{"compound": "reaction S(NH2)2⁺(g) → H2NS⁺(g) + NH2(g)", "method": "ωB97M-V//ωB97X-D3(BJ)", "remark": "not checked against measurements", "ΔE of dissociation at 0 K [eV]": 3.18}
{"compound": "gas-phase dissociation GaH(NMe2)⁺ → Ga(NMe2)⁺ + H", "method": "ωB97M-V//ωB97X-D3(BJ)", "remark": "not checked against measurements", "ΔE of dissociation at 0 K [eV]": 2.10}
{"compound": "gas-phase cleavage of the parent ion InFBr2⁺ into the fragment ion InFBr⁺ and atomic Br", "method": "ωB97M-V//ωB97X-D3(BJ)", "remark": "not checked against measurements", "ΔE of dissociation at 0 K [eV]": 0.77}
{"compound": "gas-phase dissociation RhMe(CO)2⁺ → Rh(CO)2 + CH3⁺", "method": "ωB97M-V//ωB97X-D3(BJ)", "remark": "not checked against measurements", "ΔE of dissociation at 0 K [eV]": 4.33}
{"compound": "rearranged Ni(O)H⁺ → NiH + O⁺ (gas phase)", "method": "ωB97M-V//ωB97X-D3(BJ)", "remark": "not checked against measurements", "ΔE of dissociation at 0 K [eV]": 10.30}
{"compound": "gas-phase dissociation GaMe(nBu)⁻ → GaMe + nBu⁻", "method": "ωB97M-V//ωB97X-D3(BJ)", "remark": "not checked against measurements", "ΔE of dissociation at 0 K [eV]": 2.28}
{"compound": "the gas-phase dissociation GeCl2Br2⁻ → GeCl2Br⁻ + Br", "method": "ωB97M-V//ωB97X-D3(BJ)", "remark": "not checked against measurements", "ΔE of dissociation at 0 K [eV]": 1.36}
{"compound": "gas-phase dissociation Mo(NtBu)Cl⁺ → Mo(NtBu) + Cl⁺", "method": "ωB97M-V//ωB97X-D3(BJ)", "remark": "not checked against measurements; a ground state's spin is unsure", "ΔE of dissociation at 0 K [eV]": 10.66}
{"compound": "dissociation of gaseous IrO2H⁺ into IrO2 and H⁺", "method": "ωB97M-V//ωB97X-D3(BJ)", "remark": "not checked against measurements", "ΔE of dissociation at 0 K [eV]": 5.91}
{"compound": "gas-phase dissociation SnCl2(NEtMe)⁻ → SnCl(NEtMe) + Cl⁻", "method": "ωB97M-V//ωB97X-D3(BJ)", "remark": "not checked against measurements", "ΔE of dissociation at 0 K [eV]": 1.76}
{"compound": "gas-phase dissociation GeCl2(py)⁻ → GeCl2⁻ + pyridine", "system": "py: pyridine", "method": "ωB97M-V//ωB97X-D3(BJ)", "remark": "not checked against measurements", "ΔE of dissociation at 0 K [eV]": 0.61}
{"compound": "the gas-phase dissociation MoF4Cl⁺ → MoF3Cl + F⁺", "method": "ωB97M-V//ωB97X-D3(BJ)", "remark": "not checked against measurements", "ΔE of dissociation at 0 K [eV]": 11.28}